Compound & System & Theory & Remark & E$_B$(Cu 2p3/2) (E$_F$ = 0, calibrated to one experimental line) [eV] & Cu 2p3/2 CLS relative to the substrate component [eV] & Initial-state Cu 2p3/2 chemical shift referenced to the substrate signal [eV] & Final-state relaxation term in BE(Cu 2p3/2) − BE(substrate Cu 2p3/2) [eV] \\
\hline
bare Cu(111) & surface Cu atom (bonded to H and 9 Cu; 0.1 Å below the adsorbate-free surface's top heavy atom; one of 2 alike) beside the adsorbed product of the step SiH3(NiPr2) → SiH3* + NiPr2*, coverage 1.14 per nm² & r²SCAN ΔSCF on r²SCAN+rVV10 geometries & its lab check passed, but had no case like this; the product may have lower forms & 932.68 & -0.12 & -0.30 & 0.18 \\